BaAl$_2$O$_7$B$_2$ [#155] was studied in DFT (r2SCAN), where its Kurtz–Perry effective second-harmonic generation coefficient d$_{KP}$ equals 0.78 pm/V, its d$_{max}$ for E(2ω) ∥ E(ω) equals 1.13 pm/V and its Miller's ratio equals 0.282 pm/V.